DFT results

CaLaCu in No. 107 by r2SCAN+rVV10 → width of hyperbolic range 0.00 eV, mean interband ε2 from 800 to 2500 nm 36
CaMgAu4Sn2 in R-3m by DFT-r2SCAN → width of hyperbolic range 0.00 eV, mean interband ε2 from 800 to 2500 nm 60